First-principles data

Compound; Symmetry; System; Method; Remark; Result
cubic Os1 Tc1 V2; Fm-3m, #225; -; r²SCAN; -; magnetic moment 0.15 μB/atom
tetragonal Ge1 In1 Na1 Te4; I-4, #82; element: In; PET-OMAD, harmonic (on a structure that the potential relaxed and DFT didn't); -; "lowest optical phonon at Γ (negative if imaginary) by a learned potential 40 cm⁻¹; highest phonon at Γ without the LO shift by a learned potential 223 cm⁻¹; lowest phonon among the waves that double the cell (negative if imaginary) by a learned potential 13 cm⁻¹; most imaginary phonon (negative, or 0 if there is none) by a learned potential 0 cm⁻¹; top of the phonon spectrum by a learned potential 231 cm⁻¹; mean phonon frequency by a learned potential 110 cm⁻¹"
orthorhombic Ba7 Ga4 Sb9; Pmmn, #59; -; r2SCAN+rVV10, for the best-conducting or the mean polarisation; above a zero of ε1 at 0.83 eV that is too damped to count; energy of the lowest plasmon for the best-conducting or the mean polarisation 11.43 eV
rhombohedral Hg1 O2 Sr1; R-3m, #166; -; r2SCAN+rVV10; -; magnetic moment 0.00 μB/atom